AM05 predicts that Ta substituting for Zr in ZrSiO4 (I41/amd) (1 in 8) has a net spin magnetic moment per cell of 0.999 Bohr magnetons and a largest single-site spin moment (m_max) of 0.693 Bohr magnetons.
N12 predicts that Mg substituting for Mn (site 1 of 2) in CoMn2TiO6 (R3) (1 in 8) has a net spin magnetic moment per cell of 13 Bohr magnetons and a largest single-site spin moment (m_max) of 2.958 Bohr magnetons.
vdW-DF-cx predicts that a copper substitutional on nickel in MnPd6Ni (P4/mmm, #123) (1 in every 4 substituted) (remark: doubtful) has a net spin magnetic moment per cell of 22.92 Bohr magnetons.
PBEsol predicts that a neutral ruthenium-on-aluminum antisite (site 2 of 2) in Ba2RuAlO6 (R-3m, #166) (40-atom supercell) (remark: not the ground state) has a net spin magnetic moment per cell of 6.92 Bohr magnetons and a largest single-site spin moment (m_max) of 1.396 Bohr magnetons.
PBEsol gives a neutral Ga-on-P antisite (site 2 of 5) in Ga5AlP5Sb (Pmm2) (24-atom cell) (remark: doubtful) a net spin magnetic moment per cell of 0.323 Bohr magnetons and a largest single-site spin moment (m_max) of 0.051 Bohr magnetons.
PBEsol gives a neutral vacancy on the sodium sublattice (site 2 of 3) in Na3MoO3F3 (R3, #146) (30-atom supercell) a net spin magnetic moment per cell of 1 Bohr magnetons and a largest single-site spin moment (m_max) of 0.146 Bohr magnetons.
PBEsol gives a germanium substitutional on sulfur in zinc-blende beryllium monosulfide (F-43m, #216) (1 in every 27 substituted) a net spin magnetic moment per cell of 2 Bohr magnetons and a largest single-site spin moment (m_max) of 0.436 Bohr magnetons.
PBEsol gives a cesium substitutional on potassium in rinneite (K3NaFeCl6) (1 in every 12 substituted) a net spin magnetic moment per cell of 16 Bohr magnetons and a largest single-site spin moment (m_max) of 3.498 Bohr magnetons.
LDA gives a neutral vacancy on the gallium sublattice (site 3 of 3) in Ga5AlN5As (P3, #143) (36-atom supercell) (remark: doubtful: the moment doesn't fit the electron count, so bands are partly filled on this k-mesh) a net spin magnetic moment per cell of 2.779 Bohr magnetons and a largest single-site spin moment (m_max) of 0.329 Bohr magnetons.
PBEsol gives Co substituting for B in BN (F-43m) (12.5% Co) (remark: doubtful: the moment doesn't fit the electron count, so bands are partly filled on this k-mesh) a net spin magnetic moment per cell of 1.822 Bohr magnetons and a largest single-site spin moment (m_max) of 1.172 Bohr magnetons.
r2SCAN+rVV10 predicts that a lead substitutional on gallium in CrGaF4 (C2/c, #15) (1 in every 6 substituted) has a net spin magnetic moment per cell of 19 Bohr magnetons and a largest single-site spin moment (m_max) of 2.717 Bohr magnetons.
r²SCAN predicts that a neutral vacancy on the lanthanum sublattice in KLaSiSe4 (P21, #4) (28-atom supercell) has a net spin magnetic moment per cell of 1 Bohr magnetons and a largest single-site spin moment (m_max) of 0.154 Bohr magnetons.
PBEsol predicts that a carbon substitutional on nitrogen in perovskite LaZrNO2 (1 in every 8 substituted) (remark: doubtful) has a net spin magnetic moment per cell of 0.272 Bohr magnetons and a largest single-site spin moment (m_max) of 0.113 Bohr magnetons.
PBEsol predicts that a cadmium substitutional on scandium (site 1 of 2) in Lu3ScO6 (R-3, #148) (1 in every 4 substituted) has a net spin magnetic moment per cell of 1 Bohr magnetons and a largest single-site spin moment (m_max) of 0.088 Bohr magnetons.
vdW-DF2 predicts that a nitrogen substitutional on oxygen (site 1 of 3) in zinc metasilicate (R3m, #160) (x_N = 4.76%) has a net spin magnetic moment per cell of 1 Bohr magnetons and a largest single-site spin moment (m_max) of 0.512 Bohr magnetons.
r²SCAN predicts that a gold substitutional on manganese in Mg2MnO3 (Immm, #71) (1 in every 6 substituted) has a net spin magnetic moment per cell of 4 Bohr magnetons and a largest single-site spin moment (m_max) of 4.323 Bohr magnetons.
optB88-vdW+SOC gives a neutral K interstitial in KCdSbCl6 (P312) (27-atom cell) (remark: doubtful) a net spin magnetic moment per cell of 0.001 Bohr magnetons and a largest single-site spin moment (m_max) of 0.000 Bohr magnetons.
vdW-DF-C09 gives C substituting for N in BaZrN2 (I-42d) (25% C) a net spin magnetic moment per cell of 0.982 Bohr magnetons and a largest single-site spin moment (m_max) of 0.506 Bohr magnetons.
LDA gives a phosphorus substitutional on oxygen (site 2 of 2) in K3YB2O6 (Pnnm, #58) (1 in every 24 substituted) a net spin magnetic moment per cell of 1 Bohr magnetons and a largest single-site spin moment (m_max) of 0.737 Bohr magnetons.
PBEsol predicts that a silver substitutional on silicon (site 1 of 3) in Fe11Si5 (Pm-3m, #221) (1 in every 10 substituted) (remark: doubtful) has a net spin magnetic moment per cell of 28.14 Bohr magnetons.
GAM gives Ta substituting for V in Mg2VNi9 (P4/mmm) (1 in 4) a net spin magnetic moment per cell of 7.394 Bohr magnetons and a largest single-site spin moment (m_max) of 0.463 Bohr magnetons.
vdW-DF2 predicts that an iridium substitutional on zinc in sphalerite (zinc monosulfide) (1 in every 16 substituted) has a net spin magnetic moment per cell of 3 Bohr magnetons and a largest single-site spin moment (m_max) of 1.740 Bohr magnetons.
r²SCAN predicts that a neutral Li vacancy in LiVF6 (C2/m) (32-atom cell) (remark: doubtful: the moment doesn't fit the electron count, so bands are partly filled on this k-mesh) has a net spin magnetic moment per cell of 0.779 Bohr magnetons and a largest single-site spin moment (m_max) of 0.099 Bohr magnetons.
vdW-DF-C09 gives a tellurium substitutional on iodine in a sheet of Ca2MnI6 (1 in every 24 substituted) a net spin magnetic moment per cell of 19 Bohr magnetons and a largest single-site spin moment (m_max) of 4.608 Bohr magnetons.
r²SCAN gives a neutral Ta vacancy in TaVO5 (Pmc21) (28-atom cell) a net spin magnetic moment per cell of 5.002 Bohr magnetons and a largest single-site spin moment (m_max) of 1.089 Bohr magnetons.
r²SCAN gives Rh substituting for Mg in Mg2C (Fm-3m) (3.85% Rh) (remark: doubtful: the cell's symmetry or starting geometry may have kept it from a lower structure) a net spin magnetic moment per cell of 3 Bohr magnetons and a largest single-site spin moment (m_max) of 1.218 Bohr magnetons.
PBEsol gives an arsenic substitutional on oxygen (site 3 of 4) in LB4 (I41cd, #110) (1 in every 28 substituted) a net spin magnetic moment per cell of 1 Bohr magnetons and a largest single-site spin moment (m_max) of 0.241 Bohr magnetons.
r²SCAN gives an arsenic substitutional on selenium (next to 1 Rh and 2 Sb) in a sheet of RhSbSe4 (1 in every 24 substituted) (remark: doubtful) a net spin magnetic moment per cell of 0.500 Bohr magnetons and a largest single-site spin moment (m_max) of 0.069 Bohr magnetons.
PBEsol predicts that a neutral O interstitial in YNi12 (I4/mmm) (26-atom cell) (remark: doubtful) has a net spin magnetic moment per cell of 10.66 Bohr magnetons.
LDA predicts that a neutral vacancy on the chromium sublattice (next to 8 Al and 6 Cr) in CrAl (Pnma, #62) (32-atom supercell) (remark: doubtful: the moment doesn't fit the electron count, so bands are partly filled on this k-mesh) has a net spin magnetic moment per cell of 5.653 Bohr magnetons and a largest single-site spin moment (m_max) of 2.296 Bohr magnetons.
rVV10 predicts that a neutral vacancy on the tungsten sublattice (site 1 of 4) in W2SSe3 (P3m1, #156) (48-atom supercell) (remark: doubtful: the moment doesn't fit the electron count, so bands are partly filled on this k-mesh) has a net spin magnetic moment per cell of 0.644 Bohr magnetons and a largest single-site spin moment (m_max) of 0.092 Bohr magnetons.
PBEsol gives a neutral vacancy on the zinc sublattice (site 2 of 2) in Mg2Zn2STe3 (Pm, #6) (32-atom supercell) (remark: doubtful: the moment doesn't fit the electron count, so bands are partly filled on this k-mesh) a net spin magnetic moment per cell of 0.999 Bohr magnetons and a largest single-site spin moment (m_max) of 0.136 Bohr magnetons.